Calculated properties

HSE06 predicts that rhombohedral LiBa3SrBi3O12 (#166) (remark: doubtful: the cell and its end members may not have kept one structure) has a ΔH_mix relative to LiBa4Bi3O12 (Im-3m) and LiSr4Bi3O12 (Im-3m) of 1.073 meV atom⁻¹.